Q: What does PET-OMat-S (machine-learned potential) give for the (1 1 0) surface plane of zircon-type LuVO₄ in I4₁/amd, No. 141 (4.9 Å thick film)?
A: The surface energy σ is 0.72 J/m^2.

Q: What does vdW-DF-cx give for a neutral interstitial boron atom (Bᵢ) in rock salt ZrN (32 atoms per supercell)?
A: The near-Fermi-level density of states (DOS, window half-width ≈ 0.4 eV) is 0.292 states/eV per atom.